[DFT-r2SCAN] Ag in Fm-3m, Sc migration by the vacancy mechanism, on Ag's site, paired with a vacancy of Ag (remark: not checked against measurements): migration energy for three-dimensional diffusion = 0.59 eV, highest saddle-point energy for solute jumps, relative to the most stable solute–vacancy pair = 0.58 eV, solute–vacancy binding energy (positive = attractive) = 0.02 eV
[RPBE on r2SCAN geometries] NiSi2 in Fm-3m, Fe migration by the interstitial mechanism (remark: not checked against measurements): migration energy for three-dimensional diffusion = 3.17 eV, solution energy at the highest saddle point, relative to bulk Fe = 3.40 eV, true interstitial energy above the ground-state configuration on a host lattice site = 0.17 eV, migration barrier for purely interstitial diffusion, without occupying a host lattice site = 3.59 eV
[RPBE on r2SCAN geometries] MoP in P-6m2, Mn diffusion by exchange with a vacancy, Mo-site substitutional–vacancy pair, vacancy also on the Mo site (remark: not checked against measurements; activation energies built on it missed their lab check): in-plane migration barrier, (001) plane = 3.61 eV, upper bound on the migration barrier for three-dimensional diffusion = 4.91 eV, highest saddle-point energy for solute jumps, relative to the most stable solute–vacancy pair = 1.58 eV
[RPBE on r2SCAN geometries] MoC in P-6m2, Ca migration by the vacancy mechanism, on Mo's site, paired with a vacancy of Mo (remark: not checked against measurements; activation energies built on it missed their lab check): in-plane migration barrier, (001) plane = 3.82 eV, upper bound on the migration barrier for three-dimensional diffusion = 3.84 eV, highest saddle-point energy for solute jumps, relative to the most stable solute–vacancy pair = 1.21 eV